DFT results

We ran r2SCAN+rVV10 on Sc3InN4 [I4/mmm] (at 4.5 GPa) and found that its calculated min. direct gap is 1.071 eV.
When V2MoO8 [Cmm2] (+2% uniaxial strain along [001]) is calculated with CAM-B3LYP, the calculated min. direct gap is 5.731 eV.